When conduction-band electrons in MoSeS (space group No. 164) is calculated with HSE06+SOC, the thermoelectric power (TEP) at 600 K with doping of 1e+18 per cubic centimetre is -733 uV/K, the thermoelectric power (TEP) at 600 K with doping of 1e+19 per cubic centimetre is -535 uV/K, the thermoelectric power (TEP) at 600 K with doping of 1e+20 per cubic centimetre is -338 uV/K and the thermoelectric power (TEP) at 600 K with doping of 1e+21 per cubic centimetre is -151 uV/K.

We ran r2SCAN on cubic BaSnO3 and found that its α_V/3 at 300 K is 9.0 10⁻⁶/K, its average linear CTE (300–1000 K) is 10.3 10⁻⁶/K, its full-QHA average linear expansion coefficient α at 300 K is 9.5 10⁻⁶/K, its thermodynamic Gruneisen parameter (300 K) is 1.72, its rate of pressure rise with temperature at constant volume at 300 K is 4.2 MPa/K and its ΔV_ZP/V_static is 0.69 % of volume. In experiments on it, the linear thermal expansion coefficient is 9.3 10⁻⁶/K (ceramic, 300 to 1773 K, 95% dense, dilatometry).

When InPO4 (space group Pnma) is calculated with r2SCAN, the square root of the per-axis mean-square displacement (MSD) of In at 298 K is 0.078 Å, the square root of the per-axis mean-square displacement (MSD) of P at 298 K is 0.067 Å and the square root of the per-axis mean-square displacement (MSD) of O at 298 K is 0.090 Å.

When CH3CoNa3O7P2 (space group No. 11) is calculated with r2SCAN+rVV10 and HSE06, the highest polar LO phonon frequency is 3776 1/cm.

We ran r2SCAN+SOC on ordered ZnSe0.8S0.2 (space group No. 160) and found that its Seebeck tensor component S_aa at 900 K without doping is -665 uV/K and its Seebeck coefficient along c at zero doping and T = 900 K is -970 uV/K.

We ran r2SCAN+rVV10 on ordered GeTe0.75Se0.25 (space group No. 160) (at T = 300 K) and found that its phonon thermal conductivity is 2.3 W m-1 K-1, its κ_lat without phonon-isotope scattering is 2.4 W m-1 K-1, its lattice thermal conductivity κ_L for 100 nm grains is 2.0 W m-1 K-1, its lattice contribution to the thermal diffusivity is 1.5 mm²/s, its C_V is 1.53 MJ/(m³ K) and its heat-capacity-weighted anharmonic linewidth-to-frequency ratio in percent is 2.0.

We ran r2SCAN and r2SCAN+rVV10 on In2SnTe4 (space group No. 82) and found that its ordinary refractive index is 3.935 and its n (E ∥ c) is 3.267.

When MnNbO3F (space group No. 11) is calculated with HSE06, the ε_∞ is 3.76, the refr. index is 1.94, the refractive index anisotropy (Δn) is 0.138, the sub-bandgap reflectance is 0.102 and the electronic polarizability is 8.85 Å³ per formula unit.

We ran r2SCAN on YSiBO5 (space group No. 144) and found that its square root of the per-axis mean-square displacement (MSD) of Y at 298 K is 0.069 Å, its square root of the per-axis mean-square displacement (MSD) of Si at 298 K is 0.058 Å, its square root of the per-axis mean-square displacement (MSD) of B at 298 K is 0.065 Å and its square root of the per-axis mean-square displacement (MSD) of O at 298 K is 0.079 Å.

We ran HSE06 on MnVO4 (space group Imma) and found that its ε_∞ is 5.66, its refr. index is 2.38, its refractive index anisotropy (Δn) is 0.583, its sub-bandgap reflectance is 0.167 and its electronic polarizability is 9.20 Å³ per formula unit.

When γ-BiB3O6 is calculated with r2SCAN, the constant-volume specific heat (Cv, 298 K) is 0.399 kJ/(kg K).

We ran r2SCAN+rVV10 on hexagonal antiperovskite Ba3SbN (space group No. 194) and found that its maximum phonon frequency is 453 1/cm, its arithmetic mean of the phonon frequencies is 125 1/cm, its T_D derived from the average phonon frequency is 240 K, its largest frequency gap in the phonon band structure is 43 1/cm, its zero-point energy is 23.3 meV/atom and its constant-volume specific heat (Cv, 298 K) is 0.217 kJ/(kg K).

We ran r2SCAN on BaGe(AsO4)2 (space group C2/m) and found that its strongest infrared line wavenumber is 762 1/cm, its IR intensity of the most intense mode is 1637 km/mol, its IR intensity summed over all modes is 7300 km/mol and its highest polar LO phonon frequency is 965 1/cm.

When BaGa2Se2S2 (space group No. 66) (at T = 300 K) is calculated with r2SCAN+rVV10, the median group velocity of heat-carrying phonons along the direction of lowest thermal conductivity is 1.4 km s⁻¹ and the median heat-carrier lifetime in the least thermally conductive direction is 23 ps.

We ran r2SCAN on KYCu2O4 (space group No. 123) (at T = 300 K) and found that its median group velocity of heat-carrying phonons along the direction of lowest thermal conductivity is 1.6 km s⁻¹ and its median heat-carrier lifetime in the least thermally conductive direction is 7.5 ps.

When conduction-band electrons in Ag2CdGeTeSe3 (space group No. 8) is calculated with HSE06+SOC, the thermoelectric power (TEP) at 900 K with doping of 1e+18 per cubic centimetre is -321 uV/K, the thermoelectric power (TEP) at 900 K with doping of 1e+19 per cubic centimetre is -181 uV/K and the thermoelectric power (TEP) at 900 K with doping of 1e+20 per cubic centimetre is -87 uV/K.